Computed values

compound	case	method	remark	BE(O 1s) relative to E_vac of the surface prior to adsorption (single-line experimental calibration) [eV]	O 1s BE shift from the substrate signal [eV]	initial-state contribution to the O 1s core-level shift relative to the substrate peak [eV]	O 1s final-state shift vs. the substrate line [eV]
bare monoclinic HfO2(-111)	surface O atom (bonded to 2 Hf, and to Zr of the adsorbate; 0.1 Å above the adsorbate-free surface's top heavy atom) beside intact adsorbed ZrCp(NMe2)3, coverage 0.76 per nm²	r²SCAN ΔSCF on r²SCAN+rVV10 geometries	its lab check passed, but had no case like this	534.76	-0.72	-0.63	-0.09